With r2SCAN+rVV10, we obtain for lithium thallium strontium bromide (LiTl$_2$SrBr$_5$) (space group #36) a quadrupole coupling size (Sr) of 17.3 MHz and a highest NQR line (Sr) of 2.87 MHz. Calculations on francium manganese telluride (FrMn$_5$Te$_8$) (space group #12) with r2SCAN+rVV10 yield a formation energy of -0.6 eV per atom. Calculations on BaUO4 (space group Pbcm) with DFT-r2SCAN yield a shear modulus of 40.9 GPa, a Young's modulus of 108 GPa, a Poisson ratio of 0.32, a density of 7.49 g/cm³, a hydrostatic bulk modulus of 98.9 GPa and a universal anisotropy index of 0.86. In experiments on it, the density is 7.56 g/cm³ (orthorhombic, 298 K). With DFT-r2SCAN, we obtain for CaAg(CO$_3$)$_2$ (space group #15) an electrons per atom (filled shells, Ag 4d) of 9.5, a band centre from the valence band top (filled shells, Ag 4d) of -2.58 eV, an electrons per atom (filled shells, C 2p) of 1.4, a band centre from the valence band top (filled shells, C 2p) of -6.55 eV, an electrons per atom (filled shells, O 2p) of 4.8 and a band centre from the valence band top (filled shells, O 2p) of -3.76 eV. Calculations on intermetallic V$_{12}$AuGa$_3$ (space group #47) with DFT-r2SCAN yield a calculated band gap with spin-orbit coupling of 0.00 eV. Calculations on cesium rubidium uranium oxide (Cs$_4$RbU$_3$O$_{12}$) (space group #229) with DFT-r2SCAN yield a magnetic moment of 0.1 μB per atom. Calculations on C8H11N9O5 (space group P21/m) with r2SCAN+rVV10 yield an energy above hull of 374 meV/atom, a cohesive energy of 4.56 eV/atom and a density of 1.63 g/cm³. Calculations on intermetallic VMoPd$_4$ (space group #47) with DFT-r2SCAN yield a volume of 15 Å³ per atom. With DFT-r2SCAN, we obtain for the 119Sn Mössbauer spectrum of Ca2Pd5SnGe2 (space group P4/mbm) an isomer shift against CaSnO3 or SnO2 (Sn) of 1.65 mm/s, a quadrupole splitting (Sn) of -0.41 mm/s, a field gradient Vzz (Sn) of 4.98 ×10²¹ V/m² and a field gradient's asymmetry (Sn) of 0.00. With r2SCAN + SOC, we obtain for Na$_2$Si$_2$S$_5$ (space group #63) a valence spin splitting of 0.00 meV, a valence spin splitting coefficient α of 0.00 eV Å, a conduction spin splitting of 0.00 meV and a conduction spin splitting coefficient α of 0.00 eV Å. Calculations on intermetallic La$_4$PtGa$_3$ (space group #25) with DFT-r2SCAN yield a volume of 27 Å³ per atom. With DFT-r2SCAN, we obtain for La3PO3 (space group C2/m) a bulk over shear modulus of 3.22, a longitudinal sound speed of 4.69 km/s, a transverse sound speed of 2.20 km/s, a mean sound speed of 2.47 km/s, a Debye temperature of 268 K and a minimum lattice thermal conductivity of 0.67 W/(m K).